Formula  Space group  System  Functional  Remark  Result
Ta2WSe4Te2  P3m1  neutral vacant Se site (site 3 of 4), supercell size: 36 atoms  DFT (r2SCAN)  doubtful: the cells may differ in a second way, such as a distortion that only some of them made, so their differences needn't come from the stated change  mean density of states in a window of roughly ±0.4 eV centred on EF 0.406 states/eV per atom
Sc4IrZn3  P4/mmm  -  HISS  -  mean density of states in a window of roughly ±0.4 eV centred on EF 0.430 states/eV per atom
TiSnTaSe6  P3m1  P-for-Se substitution (site 6 of 6), substitution level 1/24  r²SCAN+D3(BJ)  -  mean density of states in a window of roughly ±0.4 eV centred on EF 0.307 states/eV per atom
TiNbCo6  Fm-3m  neutral H interstitial defect, supercell size: 32 atoms  DFT (LDA)  -  mean density of states in a window of roughly ±0.4 eV centred on EF 1.234 states/eV per atom
In3Al5P6Sb2  Cm  neutral Al vacancy (site 5 of 5), 48-atom cell  hybrid DFT (HSE06)  -  mean density of states in a window of roughly ±0.4 eV centred on EF 0.173 states/eV per atom
Pd3Te4  I41/amd  Cu-for-Pd substitution (4-fold site), substitution level 1/12  hybrid DFT (HSE06)  -  mean density of states in a window of roughly ±0.4 eV centred on EF 0.441 states/eV per atom
RhCo5Pt2  I4/mmm  neutral Pt vacancy, 32-atom cell  DFT (PBEsol)  -  mean density of states in a window of roughly ±0.4 eV centred on EF 1.267 states/eV per atom; DOS spin polarization near EF -47.51 %; total magnetic moment per cell 40.15 μB; largest local magnetic moment (spin contribution) 1.927 μB
Nb2Mo3S7Se3  Cm  neutral antisite S on the Mo sublattice (next to 4 S and 2 Se), supercell size: 45 atoms  TM  -  mean density of states in a window of roughly ±0.4 eV centred on EF 0.373 states/eV per atom
Pt2Ni3CuAl6  Amm2  neutral vacant Al site (next to 6 Al, 4 Ni and 4 Pt), supercell size: 24 atoms  DFT (r2SCAN)  -  mean density of states in a window of roughly ±0.4 eV centred on EF 0.363 states/eV per atom
4Hb-tantalum disulfide  P63/mmc  -  HSE12  -  mean density of states in a window of roughly ±0.4 eV centred on EF 0.399 states/eV per atom
Pt5S3Se6Te  P3m1  -  DFT (LDA)  -  mean density of states in a window of roughly ±0.4 eV centred on EF 0.276 states/eV per atom
NbTa2NiAl8  Fmmm  -  SOGGA  -  mean density of states in a window of roughly ±0.4 eV centred on EF 0.497 states/eV per atom